Task: estimate the r2SCAN result for Sm5Tb3N8 [R-3m] (remark: 4f levels left out).
Answer: ΔE_hull 6 meV atom⁻¹ and mass density 8.87 g/cm³

Task: estimate the r2SCAN result for tetragonal HfZr3Cu2 [P4/mmm].
Answer: total spin moment (SOC included) 1.00 μB per formula unit

Task: estimate the r2SCAN+rVV10 result for Y2InCl7 [Pnma].
Answer: hole effective mass along b 1.2 m₀, hole effective mass along the c axis 18 m₀ and a-axis hole effective mass 27 m₀

Task: estimate the r2SCAN result for orthorhombic YSn [Cmcm].
Answer: reflectance at a wavelength of 450 nm 45 %, reflectance at a wavelength of 550 nm 43 %, reflectance at a wavelength of 633 nm 43 % and reflectance at a wavelength of 650 nm 42 %

Task: estimate the r2SCAN+U result for rhombohedral bismuth nickelate [R3].
Answer: Fermi-level DOS projected onto Bi 6s orbitals (per eV per Bi atom) 0.062, Fermi-level DOS projected onto Bi 6p orbitals (per eV per Bi atom) 0.014, Fermi-level DOS projected onto Ni 3d orbitals (per eV per Ni atom) 0.11 and Fermi-level DOS projected onto O 2p orbitals (per eV per O atom) 0.18

Q: What does r2SCAN+rVV10 give for La5GeS5 [C2/m]?
A: The interband ε2 at 3 eV is 3.3 and the interband ε2 at 5 eV is 6.3.

Q: What does HSE06 give for monoclinic SrTaF7 [P2_1/m]?
A: The calculated band gap is 7.89 eV.

Task: estimate the r2SCAN+U result for monoclinic Na2CaNpO4 [P2/m].
Answer: number of electrons in occupied 6d states per Np atom 1.5, occupied Np 6d band centre relative to the VBM -3.91 eV, number of electrons in occupied 5f states per Np atom 3.8, occupied Np 5f band centre relative to the VBM -1.09 eV, number of electrons in occupied 2p states per O atom 5.0 and occupied O 2p band centre relative to the VBM -3.09 eV

Task: estimate the r2SCAN+rVV10 result for tetragonal Tl2TeAt4 [I4/mmm].
Answer: hole eff. mass (ab plane) 2.2 m₀ and hole effective mass along the c axis 1.1 m₀

Q: What does r2SCAN give for orthorhombic La3Pt2Si3 [Cmcm]?
A: The elastic tensor component C44 is 46.0 GPa, the elastic tensor component C55 is 48.8 GPa and the elastic tensor component C66 is 38.5 GPa.

Task: estimate the r2SCAN result for orthorhombic VNiB2 [Pnma].
Answer: average Bader charge of V 1.35 e, average Bader charge of Ni -0.18 e and average Bader charge of B -0.59 e

Task: estimate the r2SCAN result for cubic YMgZnGa [F-43m].
Answer: shear modulus μ 37.6 GPa, Young modulus 94.6 GPa, Poisson's ratio σ 0.26, mass density 5.17 g/cm³, K 64.7 GPa and universal elastic anisotropy index 0.08

Q: What does r2SCAN give for orthorhombic Na2AgRhF8 [Cmmm]?
A: The principal component of the electric field gradient at the sodium site is -0.46 ×10²¹ V/m², the η of the EFG at Na is 0.84, the magnitude of e²qQ/h at the Na site is 1.16 MHz, the highest nuclear quadrupole resonance frequency of sodium is 0.642 MHz, the principal component of the electric field gradient at the silver site is 7.06 ×10²¹ V/m² and the η of the EFG at Ag is 0.48.

Task: estimate the r2SCAN result for tetragonal MnRh2Zn [P4/mmm].
Answer: average Bader charge of Mn 0.85 e, average Bader charge of Rh -0.64 e and average Bader charge of Zn 0.43 e

Q: What does r2SCAN give for tetragonal ScFePH [P4/nmm]?
A: The resistivity–mean free path product along the worst axis is 57.2 ×10⁻¹⁶ Ω m².

Task: estimate the r2SCAN result for Sc4FeAu3 [P4/mmm].
Answer: DOS(EF) (with SOC) 0.81 per eV per atom

Q: What does r2SCAN give for TaRh4Al5 [P4/mmm]?
A: The shear modulus μ is 109 GPa, the Young modulus is 277 GPa, the Poisson's ratio σ is 0.27, the mass density is 8.71 g/cm³, the K is 201 GPa and the universal elastic anisotropy index is 0.21.

Q: What does r2SCAN+rVV10 give for GdUH2I4 [P-6m2]?
A: The number of electrons in occupied 1s states per H atom is 1.1, the occupied H 1s band centre relative to the VBM is -4.46 eV, the number of electrons in occupied 5p states per I atom is 5.1 and the occupied I 5p band centre relative to the VBM is -3.90 eV.

Q: What does r2SCAN give for monoclinic cobalt distannide [C2/m]?
A: The average Bader charge of Co is -0.46 e and the average Bader charge of Sn is 0.23 e.

Task: estimate the r2SCAN result for Zr3Ti3NiSb2 [P-62m].
Answer: principal component of the electric field gradient at the antimony site -1.11 ×10²¹ V/m², η of the EFG at Sb 0.29, magnitude of e²qQ/h at the Sb site 14.6 MHz and highest nuclear quadrupole resonance frequency of antimony 4.30 MHz

Task: estimate the r2SCAN result for Au2PtIn [P4/mmm].
Answer: number of electrons in occupied 5d states per Au atom 9.7, gold 5d band centre (filled states only, Fermi level at zero) -5.00 eV, number of electrons in occupied 5d states per Pt atom 9.2, platinum 5d band centre (filled states only, Fermi level at zero) -3.21 eV, number of electrons in occupied 5s states per In atom 1.3 and indium 5s band centre (filled states only, Fermi level at zero) -6.64 eV

Task: estimate the r2SCAN+rVV10 result for orthorhombic SnBi [Fmmm].
Answer: hyperbolic spectral bandwidth Δ(ħω) 0.00 eV and mean imaginary dielectric constant ε₂ due to interband transitions at wavelengths of 800 to 2500 nm 61

Q: What does r2SCAN give for monoclinic Ba4Sr2Ca3 [C2/m]?
A: The elastic tensor component C46 is 0.4 GPa.

Task: estimate the r2SCAN result for orthorhombic YZr4N6 [Cmcm].
Answer: elastic tensor component C44 120 GPa, elastic tensor component C55 96.5 GPa and elastic tensor component C66 156 GPa

Q: What does r2SCAN+rVV10 shifted to the HSE06 gap give for rhombohedral Na3Tl3CdCl8 [R-3m]?
A: The long-wavelength refractive index is 1.84, the optical permittivity ε_opt is 3.39, the n at 589 nm is 1.89, the birefringence in the long-wavelength limit is 0.061, the refractive-index anisotropy at 589 nm is 0.067 and the Abbe number (νd) is 25.

Q: What does r2SCAN+rVV10 give for monoclinic C8H6Br2CuN2 [C2/m]?
A: The electron effective mass m* is 26.00 m₀.

Q: What does r2SCAN+U+rVV10 give for orthorhombic chromium(III) oxychloride [Pmmn]?
A: The magnetic polarization J is 0.74 T.

Q: What does r2SCAN give for tetragonal MoFeCo6 [P4/mmm]?
A: The magnetic moment is 1.24 μ_B/atom.

Q: What does r2SCAN+rVV10 give for rhombohedral LiPbSeI [R3m]?
A: The m*_DOS (electrons) is 1.0 m₀, the Nc at 300 K is 2.6e+19 per cm³, the spacing of the two lowest CBs is 1.33 eV, the effective mass of a hole (m*h) is 0.77 m₀, the mh* (DOS) is 1.7 m₀ and the effective density of states at the valence band edge at 300 K is 5.7e+19 per cm³.

Q: What does r2SCAN give for rhombohedral ordered LaMg1.5Zn0.5 [R-3m]?
A: The principal component of the electric field gradient at the lanthanum site is -4.04 ×10²¹ V/m², the η of the EFG at La is 0.00, the magnitude of e²qQ/h at the La site is 20.1 MHz, the highest nuclear quadrupole resonance frequency of lanthanum is 4.31 MHz, the principal component of the electric field gradient at the magnesium site is 0.81 ×10²¹ V/m² and the η of the EFG at Mg is 0.19.

Task: estimate the r2SCAN+rVV10 result for orthorhombic Tl2SnTeSe5 [Cmc2_1].
Answer: calculated spin-orbit-corrected direct band-gap energy 0.23 eV

Q: What does r2SCAN give for tetragonal Mn2Ni9Sn [P4/mmm]?
A: The plasma frequency is 4.73 eV, the rms Fermi velocity ⟨v_F²⟩^(1/2) is 4.36 ×10⁵ m/s, the ρ0λ product is 11.7 ×10⁻¹⁶ Ω m², the smallest principal plasma frequency is 4.60 eV, the ωp,max is 4.79 eV and the best-axis ρλ is 10.8 ×10⁻¹⁶ Ω m².